- W(110), with half a layer of O in threefold hollows (2×1), C atom (in C2H5Zn; bonded to 2 H, C and Zn) of the adsorbed product of the step ZnEt2 → ZnEt* + Et*, coverage 0.88 per nm²: r²SCAN ΔSCF on r²SCAN+rVV10 geometries (remark: its lab check passed, but had no case like this; the product may have lower forms) C 1s binding energy (referenced to the Fermi level, calibrated to one measured line) 283.14 eV
- zinc-blende gallium(III) arsenide (F-43m), complex formed by B replacing Ga and Sn replacing Ga, charge +1, Cs symmetry, local vibrational mode: the highest of 3: DFT-r2SCAN Δω_harm (¹¹B→¹⁰B at defect B) 22.8 cm^-1
- Ruddlesden–Popper (RP) compound Ba4Sn3O10, I4/mmm, zero stress, ideal RP cell axes, a ≤ b: r²SCAN+rVV10 (remark: this method missed its lab check) a-axis soft-mode contribution normalized to the a-axis ionic dielectric constant 0.31, soft-mode share of the b-axis lattice permittivity 0.31
- tetragonal Hf0.5Zr0.5O2:Y,P (P42/nmc, 3.12% Y and 3.12% P relative to all cations), fully relaxed, single Hf15Zr15YPO64 SQS: DFT-PBEsol (remark: not checked against measurements) smallest pseudocubic lattice constant 5.063 Å, intermediate pseudo-cubic cell parameter 5.069 Å, largest pseudocubic lattice parameter 5.169 Å
- the gas-phase ligand exchange WOF4 + SiH(CH3)3 → WH(O)F3 + SiF(CH3)3: ωB97X-D3(BJ) entropy of reaction at 298 K and 1 bar 16.3 J/(mol K), ΔZPE_rxn -0.5 kJ mol⁻¹
- Si nitride Si-N scission by HF (Si(NH2)3-NH2 cluster, aqueous phase), microsolvated with 1 extra H2O, 1 mol·L⁻¹ etchant, associative (via adduct): LC-ωPBE-D3(BJ)/SMD//B3LYP-D4 (remark: this method missed its lab check; the change with temperature is unreliable; ωB97M-V's Si-N barriers are far below those from measured etch rates) log10(k_Eyring/s⁻¹) per bond at 80 °C with 1 mol/L etchant 9.8
- amorphous phase of In-Ga-Zn-O with 1:4:1 cation stoichiometry, Zn atom (bonded to 4 O; 3.82 Å from the defect) at an O vacancy holding one H (charge +1; as H on metal; the missing O was bonded to 3 Ga and 1 Zn; nearest metals Ga at 1.8 Å, Ga at 2.0 Å, Ga at 2.4 Å, Zn at 2.6 Å and Ga at 3.6 Å): HSE06 on r²SCAN geometries (remark: such values missed their lab check; a learned potential made the glass) ⁶⁷Zn NQCC (C_Q) -31.1 MHz
- zinc-blende boron nitride, interstitial P, q = +1: r²SCAN + T-matrix (remark: not checked against measurements; the defect's scattering is probably a little low; a charged defect's resonance can depend on the cell's size) first (lowest) phonon-scattering resonance frequency, from phase shifts, whether sharp or broad 6.2 THz